crystal	symmetry	system	functional	remark	result
ZnSb2Te	R3m, rhombohedral	-	rev-vdW-DF2	doubtful: the gap is so narrow that the bands may be crossed or inverted	calculated bandgap energy 0.06 eV
HNiOF	R3m, rhombohedral	spins up-up-down-down	AM05	-	total magnetic moment per atom 0.00 μB per atom
RhAgCu2	Pmm2, orthorhombic	-	PET-OMAD-S (machine-learned potential)	-	polycrystalline shear modulus in the Voigt-Reuss-Hill approximation 56.13 GPa; Hill Young's modulus EH 151.5 GPa; νH 0.350; longitudinal sound speed in the polycrystalline material 4.799 km s⁻¹; polycrystalline transverse sound velocity 2.307 km s⁻¹; Debye temperature derived from elastic moduli 325.9 K
TiVO4	P-421m	-	r2SCAN	-	total magnetic moment per atom 0.17 μB per atom